[HSE06] θ-aluminum oxide, v_O defect, O site, CN = 3 (Al), d_avg = 1.79 Å, M = 0 μB (q = 0), 1 μB (q = -1) (remark: such barriers missed their lab check, and real ones can be far lower): classical capture barrier from the configuration-coordinate curves (electron capture at charge 0) = 0.27 eV